| compound | symmetry | system | functional | remark | result |
|---|---|---|---|---|---|
| beta′-AgZn | Pm-3m | - | r2SCAN meta-GGA | not checked against measurements | product of bulk resistivity and electron mean free path, ρ₀λ, for constant mean free path 8.14 ×10⁻¹⁶ Ω m² |
| CuAu3 | Pm-3m | - | TASK | not checked against measurements | product of bulk resistivity and electron mean free path, ρ₀λ, for constant mean free path 9.81 ×10⁻¹⁶ Ω m² |
| ε-TiH2 | I4/mmm | r2SCAN structure | HSE06 hybrid DFT | - | ρ₀λ product along a (constant mean free path approximation) 17.1 ×10⁻¹⁶ Ω m²; resistivity–mean free path product for transport along c, constant-λ approximation 15.1 ×10⁻¹⁶ Ω m²; ρ_0λ from the directionally averaged conductivity in the constant-mean-free-path approximation 16.4 ×10⁻¹⁶ Ω m² |
| HfPdSi | Pnma | r2SCAN-relaxed structure, b < a < c | r2SCAN with spin–orbit coupling | its Fermi surface is small, so slight doping could change this greatly | ρ₀λ product along a (constant mean free path approximation) 190 ×10⁻¹⁶ Ω m²; ρ₀λ product along b (constant mean free path approximation) 131 ×10⁻¹⁶ Ω m²; resistivity–mean free path product for transport along c, constant-λ approximation 270 ×10⁻¹⁶ Ω m²; ρ_0λ from the directionally averaged conductivity in the constant-mean-free-path approximation 181 ×10⁻¹⁶ Ω m² |
| LiPdH | P4/mmm | geometry optimized at the r²SCAN level | DFT (PBEsol) | - | ρ₀λ product along a (constant mean free path approximation) 14.7 ×10⁻¹⁶ Ω m²; resistivity–mean free path product for transport along c, constant-λ approximation 14.5 ×10⁻¹⁶ Ω m²; ρ_0λ from the directionally averaged conductivity in the constant-mean-free-path approximation 14.6 ×10⁻¹⁶ Ω m² |
| AlB2-type NbB2 | P6/mmm | - | DFT (PBEsol) | not checked against measurements | ρ₀λ product along a (constant mean free path approximation) 6.13 ×10⁻¹⁶ Ω m²; resistivity–mean free path product for transport along c, constant-λ approximation 5.83 ×10⁻¹⁶ Ω m²; directionally averaged resistivity–mean free path product, constant-λ approximation 6.03 ×10⁻¹⁶ Ω m² |
| SrNi2Al9 | P6/mmm | geometry optimized at the r²SCAN level | LAK | - | ρ₀λ product along a (constant mean free path approximation) 21.8 ×10⁻¹⁶ Ω m²; resistivity–mean free path product for transport along c, constant-λ approximation 16.1 ×10⁻¹⁶ Ω m²; ρ_0λ from the directionally averaged conductivity in the constant-mean-free-path approximation 19.5 ×10⁻¹⁶ Ω m² |
| 4H-Ag | P63/mmc | r2SCAN structure | DFT (PBEsol) | - | ρ₀λ product along a (constant mean free path approximation) 8.55 ×10⁻¹⁶ Ω m²; resistivity–mean free path product for transport along c, constant-λ approximation 8.90 ×10⁻¹⁶ Ω m²; ρ_0λ from the directionally averaged conductivity in the constant-mean-free-path approximation 8.67 ×10⁻¹⁶ Ω m² |
| Nb3Si | I-4 | geometry optimized at the r²SCAN level | r2SCAN meta-GGA | - | ρ₀λ product along a (constant mean free path approximation) 30.6 ×10⁻¹⁶ Ω m²; resistivity–mean free path product for transport along c, constant-λ approximation 46.3 ×10⁻¹⁶ Ω m²; ρ_0λ from the directionally averaged conductivity in the constant-mean-free-path approximation 34.5 ×10⁻¹⁶ Ω m² |
| SrRh2Ge2 | I4/mmm | geometry optimized at the r²SCAN level | HSE06 hybrid DFT | - | ρ₀λ product along a (constant mean free path approximation) 26.8 ×10⁻¹⁶ Ω m²; resistivity–mean free path product for transport along c, constant-λ approximation 16.5 ×10⁻¹⁶ Ω m²; ρ_0λ from the directionally averaged conductivity in the constant-mean-free-path approximation 22.2 ×10⁻¹⁶ Ω m² |
| AuCu3-type YTl3 | Pm-3m | r2SCAN structure | HSE06 hybrid DFT | - | product of bulk resistivity and electron mean free path, ρ₀λ, for constant mean free path 11.5 ×10⁻¹⁶ Ω m² |
| Lu5Ir2 | C2/c | structure optimized with r2SCAN, axes chosen so that a > c > b | r2SCAN meta-GGA | - | ρ_0λ from the directionally averaged conductivity in the constant-mean-free-path approximation 31.6 ×10⁻¹⁶ Ω m² |
| L21 Ni2HfAl | - | - | RPBE | not checked against measurements | product of bulk resistivity and electron mean free path, ρ₀λ, for constant mean free path 9.67 ×10⁻¹⁶ Ω m² |
| Li2BaMg2Ge2 | R-3m | geometry optimized at the r²SCAN level | r2SCAN meta-GGA | its Fermi surface is small, so slight doping could change this greatly | ρ₀λ product along a (constant mean free path approximation) 296 ×10⁻¹⁶ Ω m²; resistivity–mean free path product for transport along c, constant-λ approximation 326 ×10⁻¹⁶ Ω m²; ρ_0λ from the directionally averaged conductivity in the constant-mean-free-path approximation 306 ×10⁻¹⁶ Ω m² |
| LaPd2Si2 | I4/mmm | geometry optimized at the r²SCAN level | HSE06 hybrid DFT | - | ρ₀λ product along a (constant mean free path approximation) 15.6 ×10⁻¹⁶ Ω m²; resistivity–mean free path product for transport along c, constant-λ approximation 8.57 ×10⁻¹⁶ Ω m²; ρ_0λ from the directionally averaged conductivity in the constant-mean-free-path approximation 12.3 ×10⁻¹⁶ Ω m² |
| AuCu3-type lanthanum tristannide | - | - | DFT (PBEsol) | not checked against measurements; the lattice has imaginary phonons at 295 K in one or more functionals | product of bulk resistivity and electron mean free path, ρ₀λ, for constant mean free path 9.30 ×10⁻¹⁶ Ω m² |